According to PBE, Y4AsO4Cl (P2/m, #10) (-0.5% uniaxial strain along [010]) has a strain energy Es of 0.193 meV per atom and a uniaxial stress (tension positive) of -0.680 GPa.